Calculations on the Hᵢ⁰ defect in CaLiN in No. 131 (24-atom cell) with r2SCAN yield a greatest distance moved by any host atom of 0.338 Å.

With r2SCAN, we obtain for a neutral Ir vacancy in IrCo5Al2 in Amm2 (32-atom cell) a density of states N(E) averaged over approximately E_F ± 0.4 eV of 0.819 states/eV per atom, a spin polarization near the Fermi level of -62.76 %, a total magnetization of the cell of 33.06 μ_B and a maximum atom-resolved spin moment of 1.971 μ_B.

With HSE06, we obtain for the Cd_Ga defect in Ga₂Sr₃As₄ in No. 12 (1 in 6) a substitution energy E_sub of 0.64 eV.

With PBEsol, we obtain for a thin film exposing the (001) face of Cu₄Pt₂La₃ (about 8 Å thick ({10-11} on the underlying hexagonal axes), with Ni for the outermost Cu) a density of states N(E) averaged over approximately E_F ± 0.2 eV of 0.447 states/eV per atom.

Calculations on Pt₅Co₃ in No. 123 with MACE-MPA-0 (machine-learned potential) yield a bulk modulus B_0 of 248 GPa.

Calculations on the (001) surface of NbRuP in Pnma (14.3 Å film) with HSE06 (remark: doubtful: it includes the strain energy of another functional's geometry) yield a surface energy of 2.98 J/m2.

Calculations on In₂ZnSiN₄ in No. 121 with r2SCAN yield a cell volume per atom of 12.8 Å^3/atom.

Calculations on the Al_Si defect in In₆ZnSiN₈ in No. 111 (1 in 4) with r2SCAN+rVV10 yield a maximum atom-resolved spin moment of 0.065 μ_B.

Calculations on Sc4AlBiN2 in Amm2 with PBEsol yield a cell volume per atom of 16.6 Å^3/atom.

With r2SCAN, we obtain for a thin film exposing the (010) face of RuMo₂Nb₃ (about 14 Å thick ({110} on the underlying cubic axes), with Ag for the outermost Ru) a work function φ of 4.46 eV.

Calculations on the Pb_Sn defect in Sn₂Si₃C₂Ge₃ in No. 5 (1 in 6) with PBEsol yield a density of states N(E) averaged over approximately E_F ± 0.4 eV of 0.133 states/eV per atom.

Calculations on a 2D sheet of Pt₂SnSe₆ in No. 162 (1 layer) with LDA (remark: doubtful) yield a harmonic mean of the directional hole effective masses of 0.798 mₑ.

With LDA, we obtain for Ti17Sn in P6/mmm (close pair) a density of states N(E) averaged over approximately E_F ± 0.4 eV of 1.161 states/eV per atom.

Calculations on the Sb_V defect in C15 V₂Ta in No. 227 (1 in 16) with vdW-DF-cx yield a density of states N(E) averaged over approximately E_F ± 0.4 eV of 0.967 states/eV per atom.

Calculations on Ti4InSnC2 in P-6m2 with PBEsol yield a cell volume per atom of 14.6 Å^3/atom.

Calculations on V5S4 in I4/m with MS1 (remark: doubtful: it includes the strain energy of another functional's geometry) yield a formation energy from the elements of -0.92 eV/atom.